With PBEsol+SOC, we obtain for orthorhombic Fe2HfSi2 (Pbcm, #57) a theoretical VBM–CBM gap of 0.00 eV. With rMGGAC, we obtain for the tetragonal AuAg4(110) surface (I4/m, #87) (film thickness 9.1 Å) a work function Φ of 4.00 eV. Calculations on a La atom occupying a Zr lattice site in scheelite-type zirconium(IV) silicate (on 1 of 4 sublattice sites) with r²SCAN+D3(BJ) yield a total magnetization of the cell of 1 μB and a maximum atom-resolved spin moment of 0.204 μB. Calculations on a P atom occupying a C lattice site in hexagonal V4SnC2Se (P-6m2, #187) (on 1 of 8 sublattice sites) with PBEsol yield a substitution energy of 0.50 eV.